DFT results

Within r2SCAN+rVV10, trisilylamine adsorbed on hydroxylated α-Al2O3(0001), with 15.3 bridging OH per nm² (coverage 0.73 per nm², intact) is found to have an adsorption-induced deformation energy of the surface of 0.00 eV, an E_def(adsorbate) of 0.09 eV, an interaction term of the adsorption energy, with adsorbate and surface in their deformed geometries of -0.67 eV and an E_ads,nl (nonlocal dispersion part of the adsorption energy) of -0.38 eV.
Within r2SCAN+rVV10, H2S on the (101) surface of α-cristobalite SiO2 carrying 4.9 NH2 groups per nm² (intact molecule, surface coverage 0.61 nm^-2) (remark: the surface is metastable, as it has a lower form) is found to have an adsorption-induced deformation energy of the surface of 0.05 eV, an E_def(adsorbate) of 0.01 eV, an interaction term of the adsorption energy, with adsorbate and surface in their deformed geometries of -0.52 eV, an E_ads,nl (nonlocal dispersion part of the adsorption energy) of -0.13 eV, a change in vibrational zero-point energy (ZPE) due to adsorption of 0.06 eV and a highest harmonic ν̃ of the adsorbate of 2670 cm-1.
Within r2SCAN+rVV10, CoCp2 adsorbed on Si(100)-(2×1), with one Cl on each dimer atom (intact molecule, surface coverage 0.85 nm^-2) (remark: the gap nearly closes, so it's sensitive to the cell and method) is found to have an adsorption-induced deformation energy of the surface of 0.06 eV, an E_def(adsorbate) of 0.06 eV, an interaction term of the adsorption energy, with adsorbate and surface in their deformed geometries of -1.03 eV and an E_ads,nl (nonlocal dispersion part of the adsorption energy) of -0.39 eV.